DFT results

Au₂BiSn (space group P-6m2), Si at the Bi position, 1-in-8 replacement
functional: HSE
substitution energy E_sub: 0.6 eV

Ga₃Mg₃Ru₂ (space group P-62m), Ni at the Ru position, 1-in-6 replacement
functional: mBEEF
remark: doubtful: it includes the strain energy of another functional's geometry
substitution energy E_sub: 0.1 eV

Co2B (space group I4/mcm), Sc substituting for Co, 1 in 16
functional: GGA-PBEsol
substitution energy E_sub: 0.0 eV

HfN₈Ti₇ (space group C2/m), vanadium at the Ti position (site 4 of 4), 1-in-21 replacement
functional: GGA-PBEsol
substitution energy E_sub: 1.5 eV

Cd₄Hg₂Se₃Te₃ (space group P3m1), Sb at the Hg position (next to 1 Se and 3 Te), 1-in-6 replacement
functional: HSE
remark: doubtful: it includes the strain energy of another functional's geometry
substitution energy E_sub: 2.1 eV

CdSb2 (space group P-3m1), Pb substituting for Sb, 1 in 18
functional: GGA-PBEsol
substitution energy E_sub: 0.0 eV

Ag₂GeMgO₄ (space group I-4), Ga at the Mg position, 1-in-4 replacement
functional: HSE
remark: doubtful: it includes the strain energy of another functional's geometry
substitution energy E_sub: 2.1 eV

θ-Al2O3 (space group C2/m), Er substituting for Al (4-fold site), 1 in 24
functional: PET-OMat-S (machine-learned potential)
substitution energy E_sub: 0.6 eV

BaCaZnS3 (space group Cmcm), Cd substituting for Zn, 1 in 6
functional: AM05
remark: doubtful: it includes the strain energy of another functional's geometry
substitution energy E_sub: 0.4 eV

CdSe₂Te₂Zn₃ (space group Amm2), Sb at the Te position (next to 2 Cd and 2 Zn), 1-in-8 replacement
functional: r2SCAN+D3(BJ)
remark: doubtful: it includes the strain energy of another functional's geometry
substitution energy E_sub: 1.6 eV

Ge₅Si₇Sn₄ (space group P3m1), Pb at the Si position (site 5 of 7), 1-in-21 replacement
functional: r2SCAN+rVV10+SOC
substitution energy E_sub: 0.4 eV

As₂Ga₆NP₃ (space group Pm), Hg at the Ga position (site 5 of 6), 1-in-12 replacement
functional: GGA-PBEsol
substitution energy E_sub: 1.2 eV

CaRuZn (space group C2/m), Mg at the Ca position, 1-in-12 replacement
functional: r²SCAN
substitution energy E_sub: 0.2 eV

RhSnS (space group P-1), Te substituting for S, 1 in 12
functional: LDA
remark: doubtful: it includes the strain energy of another functional's geometry
substitution energy E_sub: 1.0 eV

W3Mo3Al2 (space group Pmm2), V substituting for W (site 1 of 2), 1 in 12
functional: MACE-MPA-0 (machine-learned potential)
substitution energy E_sub: -0.2 eV

Heusler Co2MnGa (space group Fm-3m), Ni substituting for Co, 1 in 16
functional: LDA
remark: doubtful: it includes the strain energy of another functional's geometry
substitution energy E_sub: 0.0 eV